DFT results

With r2SCAN+rVV10, we obtain for bis(diethylamino)silane adsorbed on bare Cu(111) (1.48 nm² cell) a d(Si_ads–Cu_surf), shortest of 2.33 Å, a d(H_ads–Cu_surf), shortest of 1.62 Å, a d(N_ads–Cu_surf), shortest of 2.26 Å, a maximum fractional increase in the molecule's Si-H bond length upon adsorption of 11 % and a net molecular charge in the adsorbed state (Bader partitioning) of -0.02 e.